The (11-20) surface of CuPt-ordered InAlP2 (R3m) (8.1 Å film) was studied in DFT-PBEsol, where its conduction band minimum below the vacuum level equals 4.11 eV.
A sheet of TiSn2S4Se2 (Cm) (1 layer) was studied in DFT (LDA) (remark: doubtful), where its conduction band minimum below the vacuum level equals 5.96 eV.
bismuth antimonide (11-20) (#160) (6.6 Å thick film) was studied in DFT (LDA), where its conduction band minimum below the vacuum level equals 4.55 eV.
Within PBE+D3(BJ), a (010)-oriented slab of AlGa2NP2 (ca. 7 Å thick, in the ordered crystal's own setting) is found to have a conduction band minimum below the vacuum level of 3.79 eV.
Al3AsPSb (010) (#44) (6.2 Å thick film) was studied in hybrid DFT (HSE06), where its conduction band minimum below the vacuum level equals 4.91 eV.
zinc-blende gallium phosphide (110) (#216) (5.8 Å thick film) was studied in PBE+D4, where its conduction band minimum below the vacuum level equals 5.02 eV. In experiments on the (110) surface of GaP (F-43m), the electron affinity is 3.45 eV (single crystal, (110) face, cleaved surface, approximate preliminary value, photoemission).
A 2D sheet of MoO6W (#26) (2-layer slab) was studied in DFT (r2SCAN) (remark: doubtful), where its conduction band minimum below the vacuum level equals 8.14 eV.
A sheet of MoSeTe (P3m1) (2 layers) was studied in HSE06@PBE, where its conduction band minimum below the vacuum level equals 3.21 eV.
Within MS2, a 2D sheet of 1T-hafnium disulfide (#164) (5-layer slab) is found to have a conduction band minimum below the vacuum level of 5.28 eV.
Within DFT (LDA), GeSi (11-20) (#156) (H-terminated 6.0 Å slab) is found to have a conduction band minimum below the vacuum level of 3.43 eV.
Within HSE06@PBE, a 2D sheet of 4H-tin disulfide (#186) (3-layer slab) is found to have a conduction band minimum below the vacuum level of 5.09 eV. When SnS2 (P-3m1) is measured, the electron affinity is 4.16 eV (single crystal, 300 K, slight surface contamination, possible band bending, XPS and IPES).
Within DFT-PBEsol, 2H-aluminum nitride (10-10) (13.5 Å thick film) is found to have a conduction band minimum below the vacuum level of 3.01 eV. In the lab, AlN (wurtzite, P63mc) shows an electron affinity of 1.9 eV (298 K).
Within DFT-PBE, a Sb substitutional on S in a sheet of gallium(II) sulfide (1 in every 18 substituted) (remark: doubtful) is found to have a conduction band minimum below the vacuum level of 5.72 eV.
The (001) surface of alpha-PbO2-type SnO2 (Pbcn) (10.5 Å film) was studied in rSCAN, where its conduction band minimum below the vacuum level equals 6.52 eV. As measured, SnO2 (P42/mnm) has an electron affinity of 4.45 eV.
Within HSEsol, the (11-20) surface of Al2CS (R3m) (3.4 Å film) is found to have a conduction band minimum below the vacuum level of 2.71 eV.
A 2D sheet of HfS6Se2Sn3 was studied in DFT-PBEsol, where its conduction band minimum below the vacuum level equals 5.79 eV.
Within HSE06@PBE, the (100) surface of HfO2 (Pca21) (7.8 Å film) is found to have a conduction band minimum below the vacuum level of 2.52 eV. Experimentally, HfO2 (phase not stated) has an electron affinity of 2.7 eV.
Within HSE06@PBE, a sheet of ZrSSe (P3m1) (2 layers) (remark: doubtful) is found to have a conduction band minimum below the vacuum level of 4.86 eV.
A 2D sheet of boron nitride (#42) (1-layer) was studied in optB88-vdW, where its conduction band minimum below the vacuum level equals 1.39 eV. Measurements on BN (cubic, F-43m) find an electron affinity of -0.3 eV.
InN3ScY (110) (#107) (9.4 Å thick film) was studied in DFT (r2SCAN), where its conduction band minimum below the vacuum level equals 2.57 eV.
A 2D sheet of hexagonal gallium telluride (#194) (3-layer slab) was studied in PBE+D3(BJ), where its conduction band minimum below the vacuum level equals 4.17 eV.
Within PBE+D3(BJ), the (11-20) surface of LaAgO2 (R-3m) (3.8 Å film) is found to have a conduction band minimum below the vacuum level of 1.85 eV.
Within DFT-PBEsol, CdMgO3Zn (11-20) (#156) (6.2 Å thick film) is found to have a conduction band minimum below the vacuum level of 4.24 eV.
A 2D sheet of GeSe2Sn (#26) (2-layer slab) was studied in DFT (LDA) (remark: doubtful), where its conduction band minimum below the vacuum level equals 4.19 eV.